Calculated properties

tetragonal Hf4CN3 [No. 139] by r2SCAN meta-GGA → density of states within about 0.2 eV of the Fermi energy 0.245 states/eV per atom
β′-molybdic oxide by GGA-PBEsol → calculated electronic band gap 1.34 eV; vs expt.: MoO3 (orthorhombic layer structure, Pbnm, Pnma): band gap = 3.05 eV (298 K)
tetragonal intermetallic Au4Cu3 [No. 139] by SevenNet-l3i5 (machine-learned potential) → bulk elastic modulus 131 GPa
hexagonal CsScTe2 (cesium scandium telluride) [No. 194] by GGA-PBEsol → harmonic mean of the directional hole effective masses 0.327 m_e, shear modulus (VRH average) 18.48 GPa, polycrystalline Young's modulus (Hill) 46.50 GPa, single-crystal elastic constant C11 51.19 GPa, single-crystal elastic constant C12 19.94 GPa
orthorhombic ZnPSe [No. 31] by DFT-LDA (remark: doubtful: it includes the strain energy of another functional's geometry) → enthalpy of formation -0.10 eV per atom
orthorhombic AlBNP [No. 25], -2% biaxial strain in the (010) plane by r2SCAN-L → atomic volume 10.9 Å^3/atom
hcp calcium metal [No. 194] by TPSS (remark: doubtful) → density of states within about 0.2 eV of the Fermi energy 1.233 states/eV per atom
cubic intermetallic Zn7Al [No. 225] by r2SCAN meta-GGA → ρ_calc 6.893 g cm⁻³, mean distance to the closest neighbouring atom 2.743 Å, a-axis lattice constant 7.758 Å, average Zn-site bond length (12 nearest neighbors) 2.743 Å
triclinic Hf2Sn2Te3S5 [No. 1] by r2SCAN+D3(BJ) → ΔH_mix relative to HfSnS4 (C2/m) and HfSnTe4 (C2/m) 8.041 meV/atom
Ga5BP6 [Pmm2] by GFN1-xTB (tight binding) → lowest zone-center optical phonon frequency (negative if imaginary) 67.87 1/cm
cubic BN (boron nitride) [No. 216], +3% shear strain between [110] and [001] by SCAN+rVV10 → elastic strain energy 7.707 meV/atom, shear component of the stress tensor 14.09 GPa
MgZn4S4Se [R3m] by r2SCAN meta-GGA → atomic volume 20.8 Å^3/atom
rhombohedral BaSnF6 (barium hexafluorostannate) [No. 166] by r2SCAN meta-GGA → a-axis lattice constant 7.518 Å, unit-cell edge length c 7.418 Å, ρ_calc 5.077 g cm⁻³, mean distance to the closest neighbouring atom 2.074 Å
rhombohedral NbSe2 (niobium(IV) selenide) [No. 166] by HSE06+D3(BJ) → density of states within about 0.2 eV of the Fermi energy 0.435 states/eV per atom, Fermi velocity averaged over the Fermi surface 6.362 10⁵ m/s
rhombohedral CaCsSCl [No. 160] by rVV10 → single-crystal elastic constant C33 61.30 GPa, single-crystal elastic constant C44 16.20 GPa, ν (Hill average) 0.285, longitudinal sound speed in the polycrystalline material 3.968 km/s, polycrystalline shear wave velocity 2.177 km/s, Debye characteristic temperature from elastic data 230.9 K
Al3P2As [Imm2], -0.8% biaxial strain in the (001) plane by DFT-LDA → elastic strain energy 1.094 meV/atom, average of the two in-plane principal stresses (tension taken as positive) -1.008 GPa
tetragonal Cs3AuBr2 (cesium gold bromide) [No. 139] by MACE-MPA-0 (machine-learned potential) → atomic volume 49.1 Å^3/atom
hexagonal intermetallic HfAuAl [No. 194] by PET-OMat-S (machine-learned potential) → shear modulus (VRH average) 52.85 GPa, polycrystalline Young's modulus (Hill) 138.6 GPa, E − E(F-43m) -28.73 meV/atom, ν (Hill average) 0.311, longitudinal sound speed in the polycrystalline material 3.954 km/s, polycrystalline shear wave velocity 2.071 km/s
Sc3C2 [R-3m] by AM05 → density of states within about 0.2 eV of the Fermi energy 0.350 states/eV per atom, free-carrier plasma energy averaged over all directions 1.912 eV, free-carrier plasma energy in the ab plane 2.337 eV, Drude plasma energy ħω_p along the c axis 0.221 eV, direction-averaged ρλ 38.87 10⁻¹⁶ Ω m², basal-plane ρλ 26.05 10⁻¹⁶ Ω m²
MgCdO2 [R3m], +2.4% biaxial strain in the (0001) plane by r2SCAN meta-GGA → atomic volume 14.4 Å^3/atom
Lu6WO12 [R-3] by r2SCAN+D3(BJ) → atomic volume 12.7 Å^3/atom
orthorhombic Al4GaN5 (aluminum gallium nitride) [No. 71], -3.6% biaxial strain in the (001) plane, other dimensions held by r2SCAN meta-GGA → lowest zone-center optical phonon frequency (negative if imaginary) 191.6 1/cm, ⟨ε∞⟩ 4.930, directionally averaged long-wavelength refractive index 2.220
MgZn3O4 [P-43m] by r2SCAN meta-GGA → lowest zone-center optical phonon frequency (negative if imaginary) 134.8 1/cm, orientation-averaged phonon thermal conductivity at 300 K 34.73 W m-1 K-1, direction-averaged lattice contribution to the thermal conductivity at 300 K with every element isotopically pure 37.70 W m-1 K-1
tetragonal CaPbN2 (calcium lead nitride) [No. 122] by GGA-PBEsol (remark: without LO-TO splitting) → top zone-centre optical mode 537 1/cm